Calculated properties

rev-vdW-DF2 on r2SCAN+rVV10 geometries run on SiO2 glass, reaction Si-O + HF → Si-F + H-O of one molecule with one Si-O bond, one representative site, d(Si–O) = 1.62 Å, ∠Si–O–Si = 128°, attacked Si bound to 4 O, leaving O to 2 Si (remark: the same calculation in r2SCAN+rVV10 missed its lab check on reaction energies; a learned potential made the glass) finished: energy of reaction from the separated gas molecule and glass, negative when energetically favored = 0.32 eV